When ZnIn3AsS4 (No. 1) is calculated with HISS, the bulk elastic modulus is 34 GPa.
When ScHfAuZn (No. 99) is calculated with DFT (PBEsol), the bulk elastic modulus is 115 GPa.
When Pb3CdSe4 (No. 12) is calculated with GFN1-xTB (tight binding), the bulk elastic modulus is 72 GPa.
We ran DFT (PBEsol) on AgCuZnGeSe4 (No. 82) and found that its bulk elastic modulus is 65 GPa.
We ran PET-MAD-S 1.6 (machine-learned potential) on Cu3TaS3Te (No. 160) and found that its bulk elastic modulus is 40 GPa.
We ran DFT (PBEsol) on IrAl7 (No. 47) and found that its bulk elastic modulus is 115 GPa.
When Co7Ga (No. 225) is calculated with DFT (PBEsol), the bulk elastic modulus is 222 GPa.
We ran MACE-MPA-0 (machine-learned potential) on NaCd2AlS4 (No. 121) and found that its bulk elastic modulus is 41 GPa.